Simulation summary

SnCoF₄ (P1̄, no. 2) by r2SCAN+U+rVV10 -> cell volume per atom 14 A^3/atom
Sc₂B₃N₅ (P2₁, no. 4) by r2SCAN meta-GGA -> formation energy per atom -1.6 eV per atom